| formula | space group | case | method | remark | result |
|---|---|---|---|---|---|
| Cd3ZnBe4Se8 | P1, No. 1 | - | OFR2 | - | hole effective mass (harmonic mean over directions) 0.412 m_0 |
| Cd3SrO4 | Pm-3m, No. 221 | - | PET-MAD-S 1.6 (machine-learned potential) | without LO-TO splitting | top zone-centre optical mode 443 1/cm |
| InLi2RbBr4Cl2 | P-1, No. 2 | - | HLE16 | - | orientationally averaged electronic relative permittivity εr,∞ 2.387; zero-frequency electronic refractive index (directional average) 1.545 |
| InVPF6 | P3, No. 143 | - | DFT (LDA) | doubtful | electron band mass 1.82 m_0 |
| MnBi2CuO6 | C2/m, No. 12 | - | PET-OMat-S (machine-learned potential) | not the ground state | B0 101 GPa |
| IF3 | Cmc21 | - | r2SCAN+D3(BJ) | doubtful | mean atomic volume 17.3 Å3/atom |
| Sn3TiS3Se5 | P3m1, No. 156 | under uniaxial strain of +1.6% in the [1-100] direction, other dimensions fixed | HISS | doubtful: the cells may differ in a second way, such as a distortion that only some of them made, so their differences needn't come from the stated change | computed minimum direct energy gap 1.484 eV |
| In7As2Sb5 | R3m, No. 160 | - | DFT-PBEsol | - | GH 20.94 GPa; Young's modulus (Voigt–Reuss–Hill average) 54.46 GPa; C11 76.80 GPa; C12 32.32 GPa; C13 26.70 GPa; C33 83.59 GPa |